1. baddeleyite (zirconium dioxide), Pd-on-Zr substitution, charge -1, spin 1/2, about C1 symmetry, nucleus: O with 1 Pd at 1.97 Å and 2 Zr at 2.06 to 2.09 Å, 1.97 Å from the atom with the most spin: HSE06 principal ¹⁷O hyperfine value (smallest in size) -5.98 MHz, principal ¹⁷O hyperfine value (middle in size) -6.23 MHz, principal ¹⁷O hyperfine value (largest in size) -17.2 MHz, core-polarization part of the isotropic ¹⁷O hyperfine coupling 2.23 MHz
2. amorphous In-Ga-Zn-O (In:Ga:Zn = 3:1:1), In atom (bonded to 5 O; 3.53 Å from the defect) at an O vacancy (charge +2; the missing O was bonded to 3 In and 1 Zn; nearest metals In at 2.5 Å, In at 2.6 Å, Zn at 2.7 Å, In at 2.9 Å and In at 3.4 Å): r²SCAN (remark: such values missed their lab check, which had only other elements; a learned potential made the glass) quadrupole coupling C_Q of ¹¹⁵In 113 MHz, field-gradient asymmetry η 0.73
3. rutile TiO2 (P42/mnm), Zn on Ti's site, charge -1, spin 1/2, about Cs symmetry, nucleus: Ti with 6 O at 1.83 to 2.09 Å, 2.09 Å from the atom with the most spin: DD-PBE0 on HSE06 geometries (remark: this charge is never the stable one) isotropic ⁴⁷Ti hyperfine coupling a 3.02 MHz, axial ⁴⁷Ti hyperfine coupling b (A∥ = a + 2b) -0.17 MHz, quadrupole coupling eQVzz/h of ⁴⁷Ti -19.1 MHz, net spin on the atom (in its Voronoi cell) -0.019 electrons
4. wurtzite AlN(0001) sandwiched between short-circuited Ru(0001) electrodes, 8 cation planes thick, hcp Ru strained to fit the film, abrupt single-domain model, with 1/3 N removed for each outermost cation at its top interface, polarized toward the top interface: HSE06 band edges on the r2SCAN+rVV10 line-up (remark: this method missed its lab check) electron barrier (interface that the polarization points away from) 3.03 eV, electron barrier (interface that the polarization points toward) 0.54 eV, hole barrier (interface that the polarization points away from) 2.56 eV, hole barrier (interface that the polarization points toward) 5.05 eV
5. monoclinic hafnia (P21/c, no. 14), complex formed by a H interstitial and a Sc-on-Hf substitution, charge +1, spin 1/2, about C1 symmetry, nucleus: Sc with 7 O at 2.10 to 2.27 Å and 1 H at 2.27 Å, part of the defect, 2.27 Å from the atom with the most spin: PBEsol on HSE06 geometries (remark: not checked against measurements) quadrupole coupling eQVzz/h of ⁴⁵Sc 9.77 MHz
6. zinc-blende gallium antimonide, Hf-on-Ga substitution, defects of charge +1 at 1 × 10²⁰ cm⁻³, no scattering by free electrons or holes: r2SCAN + T-matrix and Boltzmann transport (remark: this method missed its lab check on dopants that give free carriers; the defect's scattering is probably a little low) lattice thermal conductivity at 300 K (with only the defect's force-constant change) 16.8 W/(m K)
7. amorphous In-Ga-Zn-O (In:Ga:Zn = 5:1:3), Zn atom (bonded to 4 O; 3.96 Å from the defect) at an O vacancy with one H 2.5 Å away (charge -1; as H on metal; the missing O was bonded to 2 In, 1 Ga and 1 Zn; the metals nearest to the vacant site are In at 1.8 Å, In at 1.9 Å, In at 2.7 Å, In at 3.3 Å and Ga at 3.6 Å): HSE06 on r2SCAN geometries (remark: such values missed their lab check; a learned potential made the glass; it may ionize in a larger cell; metals trap two of the electrons, and in HSE06 such forms are almost never as stable as charge +1) quadrupole coupling C_Q of ⁶⁷Zn 13.4 MHz
8. amorphous SiO2 with 4.1 OH/nm², band of the bend of CH bonded to two C and Ru (the 3rd highest in wavenumber of 3 such; 5 modes per cell) at the reacting site before the step O-H* + O-Ru(EtCp)* → (O)2Ru* + EtCpH (earlier: Ru(EtCp)(dmpd) binds at O-H and loses dmpd as Hdmpd; dmpd = 2,4-dimethylpentadienyl), A_cell = 1.5 nm²: r2SCAN+rVV10 (remark: one small patch, and a learned potential made the glass) share of the named motion in the band 74 %
9. hexagonal lanthana (P-3m1, no. 164), complex formed by an Y-on-La substitution and a Ge-on-La substitution, charge 0, spin 1/2, about Cs symmetry, nucleus: La with 7 O at 2.38 to 2.78 Å, 3.93 Å from the atom with the most spin, mean of 2 alike: PBEsol on HSE06 geometries (remark: this charge is never the stable one) net spin on the atom (in its Voronoi cell) 0.008 electrons
10. H-terminated diamond(111), with one H on each top C atom, ordered monolayer of the alkyne C10H18 (C-H* + R-C≡CH → C-CH=CHR*, R = octyl): r2SCAN+rVV10 on rev-vdW-DF2 geometries (remark: not checked against measurements; a small difference, which magnifies errors) reaction energy per added molecule (on going from 3.65 to 4.56 per nm², negative if favourable) -2.0 eV, reaction energy per added molecule (on going from 4.56 to 5.21 per nm², negative if favourable) -1.8 eV
11. Ta4N5 (I4/m, no. 87), K impurity, chemical potentials bounded by the elemental phases or spontaneous vacancy formation, competing compounds not considered: RPBE on r2SCAN geometries (remark: not checked against measurements) equilibrium activation energy of diffusion as an interstitial, from its most stable site (Ta-rich) 5.01 eV, equilibrium activation energy of diffusion as an interstitial, from its most stable site (N-rich) 6.16 eV
12. decomposition of adsorbed Ir(CH2CHCH2)3 to adsorbed Ir(CH2CHCH2)2 and adsorbed CH2CHCH2 on Ir(111) with 5.0 preadsorbed O atoms per nm², lateral cell area: 1.61 nm²: rev-vdW-DF2 (remark: this method missed its lab check on clean surfaces' barriers; DFT didn't follow the whole path; the clean surface's value is doubtful; it binds differently on the clean surface) energy of the transition state less that on the clean surface, both relative to the gas 0.06 eV
13. 4H-silicon carbide, complex formed by a vanadium-on-Si substitution and Si on the C site, 4H polytype, charge 0, spin 1/2, on the quasi-cubic site of C and the quasi-cubic site of Si, about C1 symmetry, nucleus: C with 3 Si at 1.85 to 1.86 Å and 1 V at 1.97 Å, 1.97 Å from the atom with the most spin: DD-PBE0 on HSE06 geometries isotropic ¹³C hyperfine coupling a -12.6 MHz, axial ¹³C hyperfine coupling b (A∥ = a + 2b) 2.45 MHz, net spin on the atom (in its Voronoi cell) 0.008 electrons
14. amorphous InGaZnO4 with 6.9 OH groups/nm², O atom (in Cl2HOSi; bonded to H and Si; donating an H bond to O) of the adsorbed product of the step O-SiCl3* + H2O → O-SiCl2(OH)* + HCl (earlier: SiCl4 binds at O-H and loses Cl as HCl), surface concentration Γ = 0.86 nm⁻²: r2SCAN on r2SCAN+rVV10 geometries (remark: one small patch, and a learned potential made the glass; the surface is metastable, as it has a lower form; the product may have lower forms) Bader charge of O (ground state) -1.49 e, Bader charge of O (with the core hole, counting its charge) -0.84 e, adsorbate's gain of Bader electrons with the core hole (which overstates the charge transfer) 0.17
15. (0001) facet of LaF3, reaction La(CH3CN)* + CH3CN(g) → La(CH3CN)2* at a top La atom (originally bonded to 9 F), A = 1.33 nm² per surface cell: RPBE//r2SCAN+rVV10 (remark: not checked against measurements; a state may be metastable) reaction energy of the ligand's uptake 0.67 eV
16. Al(CH3CH(CH2)CH3)2(Me-amd)(ads) on Al3Sc(111) (Al/Sc termination), Me-amd: N,N'-dimethylacetamidinate: rev-vdW-DF2 (remark: this method missed its lab check on binding energies) harmonic free energy of adsorption at 10 Pa (200 °C) 0.08 eV
17. molecular N2 trapped interstitially in an amorphous In/Ga/Zn oxide, In:Ga:Zn = 1:2:1: DD-PBE0 (remark: a learned potential made the glass; not checked against measurements; a lower hop is often missed; one hop doesn't show how mobile it is) standard deviation over sites beside voids of the lowest single-hop barrier (charge 0, N2 moves to another place) 0.93 eV
18. wurtzite gallium(III) nitride, complex formed by a Mn-on-Ga substitution and an In-on-Ga substitution, charge +2, spin 1, about C1 symmetry, nucleus: Ga with 4 N at 1.92 to 2.05 Å, 3.21 Å from the atom with the most spin: HSE06 (remark: the isotropic part lacks core polarization) principal ⁶⁹Ga hyperfine value (smallest in size) 23.4 MHz, principal ⁶⁹Ga hyperfine value (middle in size) 23.5 MHz, principal ⁶⁹Ga hyperfine value (largest in size) 29.1 MHz
19. the aqueous oxidation of the Si-Si bond of Si(OH)3-SiF3 (a cluster model of silicon) by peracetic acid, 3 further explicit waters, etchant at 1 mol/L, multistep oxidation: PBE0-D3(BJ)/SMD//B3LYP-D4 (remark: this method missed its lab check; the change with temperature is unreliable) log10 of the Eyring rate per bond in s⁻¹ (80 °C, 1 mol/L of etchant) 8.1
20. Sr/Nb co-substituted Pca2₁ HfO2 (Sr on 3.12% of cation sites, Nb on 6.25% of cation sites), relaxed lattice parameters and positions (zero stress), one Hf29Nb2SrO64 SQS, no configurational averaging: PBEsol (remark: not checked against measurements) Hill bulk modulus 210 GPa, Hill shear modulus 108 GPa
21. θ-aluminum oxide (C2/m, no. 12), complex formed by a Hf-on-Al substitution and a Hf-on-Al substitution, charge +1, spin 1/2, on the Al site with 6 O at a mean 1.93 Å and the Al site with 6 O at a mean 1.93 Å, about Cs symmetry, nucleus: Al with 4 O at 1.74 to 1.75 Å, 3.31 Å from the atom with the most spin: HSE06 (remark: the isotropic part lacks core polarization) isotropic ²⁷Al hyperfine coupling a 10.8 MHz, axial ²⁷Al hyperfine coupling b (A∥ = a + 2b) 0.87 MHz
22. the reaction Ru(CH2CHCHCH2)(PhEt)* → Ru(PhEt)* + CH2CHCHCH2* on Ru(0001) precovered with 7.5 O per nm², 1.59 nm² cell, PhEt: ethylbenzene: harmonic transition-state theory on RPBE//rev-vdW-DF2 (remark: an adsorbate's ring lies on the surface, and has nearly left its metal; an adsorbed state may be short-lived; the barrier may be far too high, as the path may not begin at the reactant's lowest pose; DFT didn't follow the whole path; the saddle is mainly another motion than the bond's breaking; may be too fast, as any rise to the separated fragments isn't counted; the reactant is unbound in this method, so this means little) log10 of the forward rate constant in s⁻¹ (200 °C) -5.4, log10 of the forward rate constant in s⁻¹ (300 °C) -1.8, log10 of the forward rate constant in s⁻¹ (400 °C) 0.8
23. ordered Mg0.5Zn0.5O (Pmc21, no. 26), Ru-on-Zn substitution, ordered phase of the alloy: r²SCAN (remark: this charge state isn't settled) distance from the Ru atom to its nearest neighbour, O (charge +1) 2.01 Å, displacement of the Ru atom from the lattice site (charge +1) 0.35 Å
24. a-GaZnO (Ga:Zn = 1:1), hydroxyl's H at an O vacancy holding two H (charge +2): HSE06 on r2SCAN geometries (remark: such values missed their lab check, which had only other elements; a learned potential made the glass; some sites include a lasting rearrangement of the glass) size of the quadrupole coupling C_Q of ²H (mean over 8 sites) 0.270 MHz, size of the quadrupole coupling C_Q of ²H (lowest of 8 sites) 0.243 MHz, size of the quadrupole coupling C_Q of ²H (highest of 8 sites) 0.302 MHz, scatter (1σ) of the size of the quadrupole coupling C_Q of ²H (over 8 sites) 0.018 MHz, size of the quadrupole coupling C_Q of ²H (mean over the 3 sites where its O is bonded to 2 Ga) 0.275 MHz, size of the quadrupole coupling C_Q of ²H (mean over the 3 sites where its O is bonded to 3 Zn) 0.256 MHz
25. Rh at the coincidence-site-lattice interface Cu(111)/bcc Ta(110), solute coverage 1 atom per 0.78 nm², 14:10 coincidence cell, 10.2° rotation, Ta strained 3.1% and -2.7%: r²SCAN (remark: this method missed its lab check; an idealized interface, with no sites tried inside the Ta; the conductor would break within itself first) Rice-Wang change in the work of separation per solute atom (negative if embrittling) (solute on the Ta fracture surface) -0.17 eV, change in the work of separation per area (solute on the Ta fracture surface) -0.04 J/m²
26. zinc-blende SiGe (F-43m), Zn on Si's site, an ordered alloy, net spin 2 μB at charge 0 and 1 μB at charge -1: DD-r2SCAN (remark: the spin is unsure; depends on the cell's size; such values missed their lab check) vertical emission energy if radiative (electron capture at charge 0) 0.88 eV, vertical photoionization energy (electron release from charge -1) 0.95 eV, vertical emission energy if radiative (hole capture at charge -1) 0.15 eV, vertical photoionization energy (hole release from charge 0) 0.22 eV
27. thermal ALD of ZrSi2 on Si-terminated ZrSi2(021) (axes c < a < b) from Zr(CH3O)(MeCp)2(CH3), then Si2H6, doses: 10 Pa for 2 s then 100 Pa for 10 s, with 5 s purges: a mean-field microkinetic model on rev-vdW-DF2 (worse than guessing on published processes) (remark: this model missed its lab check; the model has no sink for the precursor's carbon, so any that stays limits growth; no growth of ZrSi2, with solid SiC favoured; that may be false, as this functional puts deposition too far uphill) net Si growth per cycle (100 °C) 0.00 atoms/nm², net Zr growth per cycle (100 °C) 0.00 atoms/nm², net Si growth per cycle (200 °C) 0.00 atoms/nm², net Zr growth per cycle (200 °C) 0.00 atoms/nm², net Si growth per cycle (300 °C) 0.00 atoms/nm², net Zr growth per cycle (300 °C) 0.00 atoms/nm²
28. clean β-Si3N4(0001) surface, F atom (bonded to Si, and to Si of the surface; one of 2 alike) of intact adsorbed SiF4, surface concentration Γ = 0.67 nm⁻²: PBEsol ΔSCF on r2SCAN+rVV10 geometries (remark: not checked against measurements; the surface is metastable, as it has a lower form; partly dissociated, with a bond stretched by over 18%; at best metastable, as a reacted form is lower) core-level F 1s binding-energy shift (relative to F bonded to Si in gaseous SiF4) -1.09 eV
29. zinc-blende gallium(III) arsenide, complex formed by Ga on the As site and a B-on-Ga substitution, charge +1, spin 1/2, about Cs symmetry, nucleus: As with 4 Ga at 2.45 to 2.48 Å, 3.79 Å from the atom with the most spin, mean of 2 alike: DD-PBE0 on HSE06 geometries (remark: probably depends on the cell's size; the isotropic part lacks core polarization) isotropic ⁷⁵As hyperfine coupling a 26.1 MHz, axial ⁷⁵As hyperfine coupling b (A∥ = a + 2b) 11.9 MHz
30. interstitial Rh in amorphous SiBCN containing 8% H, charge q = +1, E_F − E_VBM = E_g/2, mean of the per-cell minimum-energy sites: DD-PBE0 on r2SCAN geometries (remark: not checked against measurements; the glass is a bond-switching model; the guest binds to a flaw of the glass in some cells; charge or spin leaves the guest in some cells; the glass settled further in some cells) solution energy (against a free Rh atom) -4.79 eV
31. a single Fe adatom on monolayer 1T-SnS2: r2SCAN+rVV10 (remark: this method missed its lab check on barriers; the search for paths was incomplete; may depend on the cell and k-mesh) hopping diffusion barrier in the easiest direction 0.797 eV
32. amorphous In-Ga-Zn-O (In:Ga:Zn = 2:1:2), O atom (bonded to 3 In and 1 Zn at 1.95 to 2.23 Å), pristine structure from quench run 7: r²SCAN (remark: such values missed their lab check; a learned potential made the glass) quadrupole coupling C_Q of ¹⁷O -1.99 MHz, field-gradient asymmetry η 0.72